{"formula": "lone Cl ad-atom on Rh(110)", "xc": "transition-state theory on PBEsol", "remark": "the same calculation in r2SCAN+rVV10 missed its lab check on barriers", "hop frequency per pathway in the easiest direction at 25 °C [s⁻¹]": 1e+08, "hop frequency per pathway in the easiest direction at 100 °C [s⁻¹]": 9.1e+08, "hop frequency per pathway in the easiest direction at 250 °C [s⁻¹]": 1.1e+10, "hop frequency per pathway in the easiest direction at 400 °C [s⁻¹]": 4.4e+10}
{"formula": "a single Co adatom on two layers of pseudomorphic Ni on Co(0001)", "xc": "transition-state theory on RPBE", "remark": "not checked against measurements; the added element's arrangement is assumed; only a scale, as the barrier is under 3 kT", "hop frequency per pathway in the easiest direction at 100 °C [s⁻¹]": 1.4e+11, "hop frequency per pathway in the easiest direction at 250 °C [s⁻¹]": 3.1e+11, "hop frequency per pathway in the easiest direction at 400 °C [s⁻¹]": 4.9e+11}
{"formula": "a single Sn adatom on Ru(0001)", "xc": "transition-state theory on r2SCAN+rVV10", "remark": "this method missed its lab check on barriers; the program warned about an electronic state", "hop frequency per pathway in the easiest direction at 25 °C [s⁻¹]": 1.9e+10, "hop frequency per pathway in the easiest direction at 100 °C [s⁻¹]": 4.5e+10}
{"formula": "a single Al adatom on monolayer 1T-PtSe2", "xc": "transition-state theory on r2SCAN+rVV10", "remark": "this method missed its lab check on barriers; may depend on the cell and k-mesh", "hop frequency per pathway in the easiest direction at 25 °C [s⁻¹]": 1.9e+07, "hop frequency per pathway in the easiest direction at 100 °C [s⁻¹]": 2.4e+08, "hop frequency per pathway in the easiest direction at 250 °C [s⁻¹]": 4.3e+09, "hop frequency per pathway in the easiest direction at 400 °C [s⁻¹]": 2.1e+10}